According to r²SCAN+rVV10, Nb on W's site beside N on S's site in free-standing monolayer 2H-WS2 (remark: such values missed their lab check) has an ε(0/1-) − Ev of 0.88 eV, an Ec − ε(0/1-) of 1.09 eV, a defect level ε(0/-1) with respect to the vacuum level of -5.07 eV, an ε(1-/2-) − Ev of 1.97 eV, an Ec − ε(1-/2-) of 0.00 eV and a defect level ε(-1/-2) with respect to the vacuum level of -3.98 eV. At the CCSD(T)//ωB97M-V level, the gas-phase reaction BiH2Cl → BiH + HCl (remark: not checked against measurements; the products need a change of spin) shows a single-step enthalpy barrier at 298 K of 141.4 kJ mol⁻¹. At the r²SCAN+rVV10 level, an N atom (in C2H6N; bonded to 2 C, and to Ir of the surface) of reacted Sn(NMe2)4 (split into C6H18N3Sn (on Ir) and C2H6N (on Ir)) on adsorbate-free Ir (111) facet (θ = 0.98 nm⁻²) (remark: other products may be lower) shows a shortest N–C bond of 1.44 angstrom, a max. N-C bond distance of 1.45 angstrom, a length of the N-Ir bond to the substrate of 1.95 angstrom and a Δz above the uppermost heavy atom of the adsorbate-free surface of 2.1 angstrom. At the r²SCAN+rVV10 level, the reaction Al* + BBr3(g) → [1 B in Al's place]* + AlBr3(g) at a top Al atom (originally bonded to 3 O) on pristine α-Al2O3(0001) (surface area of 1.37 nm² per cell) (remark: not checked against measurements) shows a reaction energy of the conversion of -1.92 eV. According to optB88-vdW//rev-vdW-DF2, splitting of chemisorbed CH3NH into adsorbed CH3N and a hydrogen adatom on Si-terminated MoSi2(112) with the tetragonal structure (remark: the same calculation in rev-vdW-DF2 missed its lab check) has a barrier height from the adsorbed reactant to the transition state of 1.64 eV. At the RPBE on rescaled rev-vdW-DF2 geometries level, Ni in place of one Al atom 4.0 Å below the Al-terminated Al3Ta(110) surface (remark: the same calculation in rev-vdW-DF2 missed its lab check on pure metals) shows a substitution energy relative to bulk Al and ferromagnetic bulk Ni of 0.56 eV. At the scalar-relativistic r²SCAN level, a single gas-phase pair of neutral In and Cs atoms (best candidate found for the electronic ground state) shows a HOMO energy at 1.4 Å of -3.38 eV, a HOMO energy at 1.5 Å of -3.35 eV, a HOMO energy at 1.6 Å of -3.31 eV, a HOMO energy at 1.8 Å of -3.18 eV, a HOMO energy at 2 Å of -3.04 eV and a HOMO energy at 2.2 Å of -2.90 eV. At the PBEsol on rescaled RPBE geometries level, interstitial H in cubic Ni (nickel) (Fm-3m, No. 225) (FM, at 1 bar H2, compound formation neglected) shows a log₁₀ solubility of H (H/host atomic ratio) at 400 °C of -2.3 and a log₁₀ solubility of H (H/host atomic ratio) at 800 °C of -2.6. At the PBEsol level, the band of the N-H stretch of hydrogen-bonded NH bonded to three Al (one mode per cell) at the reacting site after the step N-H* + Hf(NEtMe)4 → N-Hf(NEtMe)3* + HNEtMe on NH2/H-terminated AlN(10-10) (one NH2 on each surface Al, one H on each surface N) (in-plane cell area of 0.9 nm²) (remark: not checked against measurements; the product may have lower forms) shows an infrared intensity per cell for polarization perpendicular to the surface of 26 km/mol. At the PBEsol (partly with r²SCAN force constants) + T-matrix and Boltzmann transport level, In-site Ta in zincblende indium phosphide (1×10^20 uncharged defects per cm³, each with 2 unpaired electrons) (remark: the same calculation in r2SCAN missed its lab check; leaves out scattering by the defect's spin or reorientation; from a small supercell, whose images affect the defect strongly) shows an average rate of phonon scattering by defects at 0.5 THz of 0.040 ns⁻¹, an average rate of phonon scattering by defects at 1 THz of 0.96 ns⁻¹, an average rate of phonon scattering by defects at 1.5 THz of 14 ns⁻¹, an average rate of phonon scattering by defects at 2 THz of 27 ns⁻¹ and an average rate of phonon scattering by defects at 3 THz of 3.5 ns⁻¹. At the ωB97M-V//PBE0-D3(BJ) level, the gas-phase reaction Rh(OAc)3 + NH3 → Rh(NH2)(OAc)2 + AcOH (remark: not checked against measurements) shows an enthalpy change of the reaction at 298 K of 107.1 kJ mol⁻¹, a ΔG (298 K, 1 bar) of 96 kJ mol⁻¹, a ΔG (500 K, 1 bar) of 87 kJ mol⁻¹ and a ΔG (700 K, 1 bar) of 78 kJ mol⁻¹. According to HSE06, Li_ad on free-standing ML 2H-MoS2 (remark: such sites, shapes and spins missed their lab check) has a vertical distance of Li above the outermost atomic plane, charge 0 of 1.47 angstrom and a net Bader charge of Li in the 0 charge state of 0.90 e. According to PBE0-D3(BJ)/SMD//B3LYP-D4 with no outer waters, the aqueous conversion of [VO2(C3H4O4)(H2O)3]⁺ (distorted octahedral, singlet, ligand bound by 1 carboxyl O, protonated at carboxyl O ×2) to [VO(C3H4O4)(OH)2(H2O)]⁺ (octahedral, singlet, ligand bound by 2 carboxyl O, protonated at carboxyl O ×2) (balanced by liquid water; ligand, in any protonation state: malonate) (remark: not checked against measurements) has a standard ΔG at 25 °C of -1.2 kJ mol⁻¹. At the scalar-relativistic MP2 level, an isolated pair of neutral Kr and I atoms (lowest electronic state found, head-on collision, by centre-of-mass energy) (remark: not checked against measurements) shows a r_min(E = 1000 eV) of 0.694 angstrom and a r_min(E = 3000 eV) of 0.4858 angstrom. At the r²SCAN-D4/SMD//B3LYP-D4 level, the aqueous cleavage of the Si-O bond of Si(OH)2F-OSi(OH)3 (a cluster model of SiO2) by H2O2 (keeping its O-O bond) (3 further explicit waters, etchant at 1 mol/L, associative path) (remark: this method missed its lab check) shows a Gibbs energy ΔG of the post-reactive complex relative to the reactants at infinite separation (25 °C) of 33.6 kJ mol⁻¹. According to r²SCAN+rVV10//rev-vdW-DF2, AlH2F* → AlHF* + H* on Ru(0001) (remark: this method puts whole depositions too far uphill) has a ΔE of reaction with adsorbates at infinite separation of -0.02 eV. According to r2SCAN, the ISF in Zn0.667Mg0.333Se (zinc blende, random alloy, (111) fault plane) (no solute enrichment or depletion) has a fault-normal expansion of 0.007 angstrom. At the HSE06 level, an oxygen divacancy in hexagonal lanthanum oxide (P-3m1, No. 164) (charge -2, spin 1, on the O site with 6 La at a mean 2.73 Å and the O site with 4 La at a mean 2.39 Å, about Cs symmetry, nucleus: O with 4 La at 2.32 to 2.43 Å, 4.58 Å from the atom with the most spin, mean of 2 alike) shows an oxygen-17 hyperfine interaction tensor eigenvalue closest to zero of 0.63 MHz, an intermediate-magnitude principal value of the ¹⁷O hyperfine tensor of 1.84 MHz, an oxygen-17 hyperfine interaction tensor eigenvalue farthest from zero of -4.59 MHz and a core contribution to the ¹⁷O Fermi contact term of 1.01 MHz. According to LAK on r²SCAN geometries, an O atom (neighbours Ga at 1.83 Å (which has 4 O), Zn at 1.91 Å (2 O), Zn at 1.95 Å (4 O); 3.79 Å from the defect) at an O vacancy holding one H (charge 0; as H on metal; the missing O was bonded to 4 Zn; nearest metals Zn at 1.7 Å, Zn at 2.1 Å, Zn at 2.2 Å, Zn at 2.7 Å and Ga at 3.2 Å) in amorphous gallium-zinc oxide (1:5 Ga:Zn) (remark: not checked against measurements; a learned potential made the glass; it may ionize in a larger cell; this form is never the stable one in HSE06) has a ¹⁷O Fermi contact term of -70.6 MHz, a ¹⁷O HFC tensor principal value of least magnitude of -64.8 MHz, a ¹⁷O hyperfine principal value (intermediate in magnitude) of -65.0 MHz and a ¹⁷O HFC tensor principal value of greatest magnitude of -82.0 MHz. At the r²SCAN+rVV10 level, the reaction O-AlMe(OiPr)* + H → O-AlMe* + iPrOH (ligand's removal by a hydrogen atom; following O-H* + AlMe2(OiPr) → O-AlMe(OiPr)* + CH4; the grafted Al is bonded to one O and one OH of the surface) on α-cristobalite SiO2(101) surface with a single-silanol density of 4.9 nm⁻² (A = 1.63 nm² per surface cell) shows a TS distance between the H and O atoms that become bonded of 1.02 angstrom, a d(Al–O) at the TS (bond cleaved) of 2.22 angstrom and a lower limit of the transition-state imaginary frequency of 88 1/cm. At the r2SCAN level, Ir on Pd's site in amorphous Pd80Si20 (mean over sites) (remark: not checked against measurements; a learned potential made the glass) shows an E_sub with μ_Ir and μ_Pd set to the bulk elements of 0.80 eV. At the r2SCAN level, antipolar orthorhombic (Pbca) HfO2 with Sn on 18.8% of the cation sites (stress-free, one quasi-random Hf26Sn6O64 cell) (remark: not checked against measurements) shows an energy referenced to the polar Pca21 structure of -7.1 meV per formula unit. According to r²SCAN+rVV10//rev-vdW-DF2, *RuCl(CO)3 → *RuCl(CO)2 + *CO on the Al-terminated (100) facet of RuAl (remark: this method puts whole depositions too far uphill) has a ΔE of reaction with adsorbates at infinite separation of 0.20 eV. According to PBEsol on HSE06 geometries, a regular Si-Si bond with added 2 F (charge 0; 1.1 Å into the Si from the interface; nearest its centre are Si at 1.3 Å, O at 1.5 Å and F at 1.5 Å) in a stack of SiO2/Si(001) (model 2) (remark: atoms' shifts narrowly missed their lab check; one small model of the interface) has a defect-induced initial-state Si 2p CLS of a single atom at 5.9 Å from the centre of the defect of -0.01 eV and a defect-induced initial-state Si 2p CLS of a single atom at 6.0 Å from the centre of the defect of -0.04 eV. At the DD-PBE0 on HSE06 geometries level, O-site F adjacent to interstitial F in baddeleyite-type hafnium oxide (charge +1, spin 1/2, on the O site with 3 Hf at a mean 2.08 Å, about C1 symmetry, nucleus: Hf with 7 O at 2.05 to 2.24 Å, 3.06 Å from the atom with the most spin) (remark: a lower, rearranged state exists) shows a spin-up minus spin-down electron count in the atom's Voronoi cell of -0.006 electrons. At the r²SCAN+rVV10//rev-vdW-DF2 level, the reaction CH3OH* → CH3O* + H* on Mo(110) precovered with 2.7 CH2CHCH2 per nm² (1.12 nm² cell) (remark: not checked against measurements) shows a ΔE of reaction with adsorbates at infinite separation of -1.72 eV. According to RPBE//rev-vdW-DF2, Ta(CH3OH)(NH)* → Ta(NH)* + CH3OH* on the N-terminated ε-TaN(10-11) surface (remark: this method puts whole depositions too far uphill) has a ΔE of reaction with adsorbates at infinite separation of -0.11 eV. According to ωB97M-V//ωB97X-D3(BJ), gaseous CoCp(CO)(NH3) (name: ammine(carbonyl)(cyclopentadienyl)cobalt) (remark: a ground state's spin is unsure) has a proportion of Co 3d character in the vertically ionised molecular orbital of 44 %, a proportion of C 2p character in the vertically ionised molecular orbital of 41 %, a proportion of N 2p character in the vertically ionised molecular orbital of 5 % and a root-mean-square (RMS) radius of the orbital from which the electron is removed in vertical ionization of 1.8 angstrom. According to r2SCAN, a Si vacancy near the interface of HfO2 on Si(001) (3.1 Å into the Si from interface 1, the upper (001) face of Si against HfO2, at a site bonded to 4 Si) (remark: one site in one model; shallow levels aren't counted; includes a wider rearrangement of the stack; the carrier is trapped on other atoms nearby) has a ground-state charge state in the p-type limit (EF at the Si VBM) of 2 e and a defect charge state with the Fermi level at the Si conduction band edge of 0.00 e. At the scalar-relativistic CCSD(T) level, a single gas-phase pair of neutral Ar and Zn atoms (energies in the center-of-mass system, collision at zero impact parameter, lowest state found) (remark: not checked against measurements) shows a r_min(E = 1000 eV) of 0.508 angstrom and a r_min(E = 3000 eV) of 0.337 angstrom. According to DD-r²SCAN, interstitial F in wurtzite GaN (P63mc) (in its lowest form at each charge) (remark: not checked against measurements) has a relaxation volume for q = -1, EF at the VBM of 8.2 Å³, a relaxation volume in charge state -1 with the Fermi level at the conduction band minimum of 2.1 Å³, a slope of defect formation energy vs. (001) biaxial tensile strain, charge state -1, Fermi level at VBM of -130 meV/% and a ∂E_form/∂ε for [100] uniaxial loading with free lateral relaxation, tensile strain positive, charge -1, Fermi energy at the VBM of -44 meV/%. At the a mean-field microkinetic model on rev-vdW-DF2 (worse than guessing on published processes) level, CoH(PF3)4/SiCl4/H2 thermal ALD of CoSi (dosed in that order) on Co/Si-terminated CoSi(100) (doses: 10 Pa for 2 s then 100 Pa for 10 s then 100 Pa for 10 s, with 5 s purges) (remark: this model missed its lab check; growth from the precursor alone may be false; no growth of CoSi, with solid CoP favoured; that may be false, as this functional puts deposition too far uphill) shows a net growth per cycle of cobalt at a deposition temperature of 100 °C of 0.00 atoms/nm², a net growth per cycle of silicon at a deposition temperature of 100 °C of 0.00 atoms/nm², a net growth per cycle of cobalt at a deposition temperature of 400 °C of 0.025 atoms/nm² and a net growth per cycle of silicon at a deposition temperature of 400 °C of 0.024 atoms/nm².